Computed values

Crystal & Case & Method & Remark & Result \\
\hline
bare, unpassivated (0001) surface of the α polymorph of Al2O3 & surface O atom (bonded to 3 Al, and to Zr of the adsorbate; 0.1 Å below the adsorbate-free surface's top heavy atom; O-Al 1.79 to 2.00 Å, O-adsorbate Zr 2.31 Å) beside intact adsorbed ZrCl4, coverage 0.73 per nm² & PBEsol ΔSCF on r2SCAN+rVV10 geometries & its lab check passed, but had no case like this & O 1s BE (vs. E_vac of the adsorbate-free surface, one-point calibration to experiment) 536.22 eV; O 1s BE shift from the substrate signal 0.76 eV \\
α-cristobalite SiO2(101) with 4.9 single silanols per nm² & O atom (in a molecule with no bond to the surface; bonded to H and C; accepting 2 H bonds from O, donating an H bond to O) of intact adsorbed iPrOH, coverage 0.61 per nm² & HSE06 ΔSCF on r2SCAN+rVV10 geometries & its lab check passed, but had no case like this & O 1s BE (vs. E_vac of the adsorbate-free surface, one-point calibration to experiment) 538.62 eV; O 1s BE shift from the substrate signal 0.67 eV \\
hydroxylated m-HfO2(-111) slab with 2.3 singly coordinated and 2.3 bridge-bonded OH groups per nm² of surface & O atom (in C13H17HfO; bonded to C and Hf, and to Hf of the surface) of the adsorbed product of the step O-H* + Hf(MeCp)2Me(OMe) → O-Hf(MeCp)2(OMe)* + CH4, coverage 0.76 per nm² & r2SCAN ΔSCF on r2SCAN+rVV10 geometries & its lab check passed, but had no case like this; the product may have lower forms & O 1s BE (vs. E_vac of the adsorbate-free surface, one-point calibration to experiment) 536.89 eV; O 1s BE shift from the substrate signal 1.69 eV; initial-state component of the O 1s binding energy shift with respect to the substrate line 1.03 eV; O 1s core-level shift from the substrate line (final-state part only) 0.66 eV \\